SiS2 [Pnma] by HSEsol -> ΔHf -0.69 eV atom⁻¹ [expt.: SiS2 (Ibam): formation enthalpy = -250.6 kJ/mol (298 K)]
Rh3H8 [Pm-3m] by r²SCAN -> ΔHf -0.02 eV atom⁻¹
Cu2Hg2Se2IBr [P21, No. 4] by HSE06+D3 -> ΔHf -0.31 eV atom⁻¹
CdZn2CrTe4 (cadmium zinc chromium telluride) [I222, No. 23] by r²SCAN+rVV10 -> ΔHf -0.39 eV atom⁻¹